Simulation summary

r2SCAN meta-GGA predicts that KVS2O8 in C2/m has a volume of 13.7 Å³/atom.
r2SCAN meta-GGA predicts that VCu in P4/mmm has a density of 7.699 g/cm³, a mean distance to the nearest neighbour of 2.518 Å, a lattice constant a of 2.518 Å, a lattice constant c of 3.895 Å and a mean distance from the Cu site to its 12 nearest neighbours of 2.598 Å.
vdW-DF2 gives EuCuTeF in P4/nmm a largest spin moment on one atom of 6.656 μB.
PET-MAD-S 1.6 (machine-learned potential) predicts that AuTePSe in R3m has a formation energy of 0.19 eV/atom.
MACE-MPA-0 (machine-learned potential) predicts that Mn2STe in I-42d (remark: not the ground state) has a lowest optical phonon at the zone centre (negative if imaginary) of 58.28 cm⁻¹.
PBEsol+DMFT gives Ti$_{2}$Ag in I4/mmm (uniaxial strain ε = +1.5% along [100]) a largest lasting moment of a d shell in the paramagnet of 0.103 μB, a largest instantaneous moment of a d shell of 1.681 μB and a mass enhancement of the quasiparticles of 1.172.
r2SCAN meta-GGA predicts that ZrNbCAs in P3m1 has a volume of 15.3 Å³/atom.
SevenNet-l3i5 (machine-learned potential) predicts that delafossite AgScO2 in R-3m has a shear modulus (Hill average) of 32.71 GPa, a Young's modulus (Hill average) of 90.17 GPa, an elastic constant C11 of 184.9 GPa, an elastic constant C12 of 70.13 GPa, an elastic constant C13 of 81.56 GPa and an elastic constant C33 of 310.8 GPa.
HLE16 gives C$_{28}$H$_{24}$N$_{2}$O$_{4}$S$_{4}$ in P-1 an electron effective mass of 2.79 m_e.
MACE-MPA-0+D3(BJ) (machine-learned potential) gives Sr3LaRuZnO8 in Amm2 (-0.8% biaxial strain in the (100) plane) a volume of 13.8 Å³/atom.
DFT (PBEsol) predicts that Rb2AgRhCl6 in Fm-3m has an electron effective mass of 0.41 m_e.
SevenNet-0 (machine-learned potential) gives Cd$_{3}$GeO$_{4}$ in P1 a lowest optical phonon at the zone centre (negative if imaginary) of 57.00 cm⁻¹.
DFT (PBEsol) predicts that Co$_{4}$PdNi in P-6m2 has a transverse speed of sound in a polycrystal of 3.302 km/s and an elastic Debye temperature of 489.8 K.
r²SCAN+D3(BJ) predicts that C$_{2}$N$_{2}$O$_{6}$S$_{2}$ in C2/c (under 3 GPa pressure) has a lattice constant a of 6.478 Å, a lattice constant b of 7.513 Å, a lattice constant c of 11.13 Å, a density of 2.610 g/cm³, a mean distance to the nearest neighbour of 1.349 Å and a shortest distance from C to its first shell of neighbours of 1.278 Å.
DFT (PBEsol) gives hexagonal Co$_{3}$N ((11-20)-plane biaxial strain: -1.5%) a volume of 9.1 Å³/atom.
r2SCAN meta-GGA gives TlInF$_{2}$ in Amm2 (remark: doubtful) a hole mass (harmonic mean over directions) of 1.164 m_e.